Calculated properties

CH$_{2}$CNHCH$_{2}$/Ru(0001) by RPBE//rev-vdW-DF2 (remark: the same calculation in rev-vdW-DF2 missed its lab check) => formation energy E$_{f}$ with respect to gaseous CH$_{4}$, NH$_{3}$ and H$_{2}$ 3.96 eV
fluorine substituting for oxygen in amorphous gallium zinc oxide with Ga:Zn = 2:1, in place of an O atom that was bonded to Ga at 1.85 and 1.92 Å and Zn at 2.20 and 2.24 Å, Fermi level at the bottom of the conduction band, with 1/2 F$_{2}$ and 1/2 O$_{2}$ as references by DFT-HSE06 (remark: a learned potential made the glass; not checked against measurements; one site in one model; may include the glass's own relaxation) => charged-state formation energy (q = +1) -0.13 eV
the Al adatom on fcc Al(331), ideal cut by DFT-PBEsol (remark: not checked against measurements) => formation energy relative to the bulk 0.26 eV
CH$_{3}$CH(CH$_{3}$)NCH(O)CHNCH(CH$_{3}$)CH$_{3}$/Ni(111) by rev-vdW-DF2 (remark: this method missed its lab check) => ΔE$_{f}$ [CH$_{4}$(g)/NH$_{3}$(g)/H$_{2}$O(g)/H$_{2}$(g) reference] 6.66 eV
F on O's site in amorphous In-Ga oxide (In:Ga = 1:1), at an O site originally bonded to Ga at 1.90 Å, Ga at 1.92 Å, In at 2.24 Å, Fermi level at the conduction band minimum, against ½F2 and ½O2 by HSE06 (relaxed in HSE06) (remark: a learned potential made the glass; not checked against measurements; one site in one model; may include the glass's own relaxation) => charged-state formation energy (q = +1) -0.77 eV, charged-state formation energy (q = -1) 0.53 eV
single O$_{2}$ molecule in an interstitial position in amorphous 1:1 Ga-Zn oxide, relative to O$_{2}$ gas with E$_{F}$ at the conduction band minimum, for a void-adjacent site whose q = 0 configuration is triplet O$_{2}$ with neither O metal-bound by DD-PBE0 (remark: a learned potential made the glass; not checked against measurements, and a related check on crystals missed; without dispersion; one site in one model) => charged-state formation energy (q = 0) 1.11 eV, charged-state formation energy (q = -1) -0.22 eV, charged-state formation energy (q = -2) -1.40 eV
adsorbed Hf(CH$_{3}$NCH$_{2}$)(N(CH$_{3}$)$_{2}$) on HfN(100) with Hf/N termination by r2SCAN+rVV10//rev-vdW-DF2 (remark: the same calculation in rev-vdW-DF2 missed its lab check; the program warned about an electronic state) => formation energy ΔE$_{f}$ with respect to solid hafnium and gaseous CH$_{4}$, NH$_{3}$ and H$_{2}$ 1.78 eV
interstitial Cl in amorphous In-Ga-Zn oxide (In:Ga:Zn = 3:1:1), at a site where it rests at charge -1 as a chloride ion, with Cl bonded to Zn at 2.36 Å, In at 2.60 Å, In at 2.62 Å, Fermi level at the conduction band minimum, against ½Cl2 by DFT-r2SCAN (remark: a learned potential made the glass; not checked against measurements; one site in one model; includes a lasting rearrangement of the glass) => charged-state formation energy (q = -1) -1.03 eV